formula & space group & case & theory & remark & E$_{surf}$ [J m-2] \\
\hline
AlPd$_2$Ba (100) surface & No. 59 & 8.6 Å thin film & SevenNet-l3i5 (machine-learned potential) & - & 0.64 \\
HfIr2In & I4/mmm & (100) surface, 8.6 Å film & rev-vdW-DF2 & doubtful: it includes the strain energy of another functional's geometry & 2.18 \\
SnScY (100) surface & No. 129 & 10.9 Å thin film & BEEF-vdW & doubtful: it includes the strain energy of another functional's geometry & 1.26 \\
TiRbSe$_2$ (001) surface & No. 15 & 5.5 Å thin film & r2SCAN & - & 0.64 \\
HgCd$_2$Mg$_2$Te$_5$ (100) surface & No. 44 & 6.9 Å thin film & PET-MAD-S 1.6 (machine-learned potential) & - & 0.34 \\
K2CdSbH & P21/m & (010) surface, 9.6 Å film & PBEsol & - & 0.34 \\
AlMoWTi (110) surface & No. 216 & 6.6 Å thin film & PBEsol & - & 2.41 \\
HgCd$_2$Te$_3$ (010) surface & No. 31 & 13.8 Å thin film & HSE06 & - & 0.12 \\
SnPb$_5$S$_4$Se$_2$ (10$\bar{1}$0) surface & No. 164 & 7.3 Å thin film & SOGGA & doubtful: it includes the strain energy of another functional's geometry & 0.41 \\
Cr2Co & I4/mmm & (101) surface, 9.4 Å film & r2SCAN & - & 3.53 \\
Zr$_6$Hf$_3$N (010) surface & No. 36 & 8.4 Å thin film & optB88-vdW & doubtful: it includes the strain energy of another functional's geometry & 1.90 \\
rubidium bisulfide (RbHS) & No. 11 & (010) face, 20.2 Å thin film & r2SCAN & - & 0.22 \\
InAl4Sb5 & I-4m2 & (100) surface, 4.4 Å film & PBEsol & - & 0.50 \\
Ca$_2$GeP$_2$ (100) surface & No. 36 & 7.6 Å thin film & PBEsol+D3(BJ) & doubtful: it includes the strain energy of another functional's geometry & 1.14 \\
Ag$_2$RuV (100) surface & No. 129 & 8.8 Å thin film & PET-OMAD-S (machine-learned potential) & - & 1.93 \\
FrK2CrO4 & I-42m & (100) surface, 12.7 Å film & HSE06 & doubtful: it includes the strain energy of another functional's geometry & 0.31 \\